Calculated properties

We ran DFT (r2SCAN) on EuC2O2N2 (R3c) and found that its heat of formation is -1.33 eV atom⁻¹.